Computed values

| crystal | space group | case | functional | remark | ΔEf [eV per atom] |
|---|---|---|---|---|---|
| Fe13Ga3 | Amm2 | - | PET-OMat-S (machine-learned potential) | - | -0.1 |
| Ir5Pt | P4/mmm | - | PET-MAD-S 1.6 (machine-learned potential) | - | 0.0 |
| La2AlSi | Pmc2_1 | - | r²SCAN+rVV10+SOC | - | -0.7 |
| Al3Ga2N3As2 | C2 | - | HSE06 | - | -0.6 |
| Fe2RuNi2Cu | C2 | - | r²SCAN | doubtful | 0.1 |
| In3Ga3PSb5 | Cm | - | vdW-DF3-opt1 | doubtful: it includes the strain energy of another functional's geometry | -0.1 |
| ordered HfS1.5Se0.5 | P2_1/m | two-dimensional structure, 1-layer | r²SCAN+D3(BJ) | - | -1.7 |
| HfTaCrN3 | C2/m | - | GGA-PBEsol | - | -1.2 |
| Ag2MnSnBr6 | R-3 | - | HSE06 | - | -0.9 |
| YGaF6 | Fm-3m | - | HSE06 | - | -3.6 |
| Ba2Au3 | R-3m | - | HSE06 | doubtful: it includes the strain energy of another functional's geometry | -0.7 |
| Au2PdSn | I-4m2 | - | GGA-PBEsol | - | -0.2 |
| Ti3Ir2Zn3 | P-62m | - | MACE-MPA-0 (machine-learned potential) | - | -0.5 |
| La3RhPt2In3 | P-62m | - | MACE-MPA-0 (machine-learned potential) | - | -0.9 |
| PtNb2S4Se2 | C2/m | - | optB86b-vdW | doubtful: it includes the strain energy of another functional's geometry | -0.9 |
| ordered Ta0.75Nb0.25Ni | I4mm | - | GGA-PBEsol | - | -0.2 |
| CaSn2 | R-3m | - | PET-OMat-S (machine-learned potential) | - | -0.4 |
| MgScZr | I4mm | - | PET-OMat-S (machine-learned potential) | - | 0.0 |
| ordered Ba0.25Ca0.75RuO3 | Pm | - | GGA-PBEsol | - | -1.9 |
| TaNO | I4_1md | - | vdW-DF2 | doubtful: it includes the strain energy of another functional's geometry | -2.1 |
| AgZn2Ga | R3m | - | MACE-MPA-0 (machine-learned potential) | - | 0.0 |
| GaAl6N7 | Imm2 | - | WC | doubtful: it includes the strain energy of another functional's geometry | -1.5 |
| TaAg2Pt2 | Cm | - | optB86b-vdW | - | -0.3 |
| Rb2ZrCl2I4 | C2/m | - | r²SCAN | - | -1.8 |